Computed values

When a 3-layer stack of MoSi2N4 in AbBcBbA BcCaCcB AbBcBbA stacking (sites lettered from the bottom, anions in capitals) is calculated with DFT (LDA) (remark: not checked against measurements), the mean electrostatic potential at layer 2's atoms minus layer 1's (from the bottom) is 133.4 mV and the mean electrostatic potential at layer 3's atoms minus layer 2's (from the bottom) is -133.4 mV.

We ran HSE06 on r²SCAN+rVV10 geometries on a 5-layer stack of WSe2 in AbA BcB AbA BaB CbC stacking (sites lettered from the bottom, anions in capitals) (remark: not checked against measurements) and found that its mean electrostatic potential at layer 2's atoms minus layer 1's (from the bottom) is -35.9 mV, its mean electrostatic potential at layer 3's atoms minus layer 2's (from the bottom) is 44.2 mV, its mean electrostatic potential at layer 4's atoms minus layer 3's (from the bottom) is 0.9 mV and its mean electrostatic potential at layer 5's atoms minus layer 4's (from the bottom) is 36.5 mV.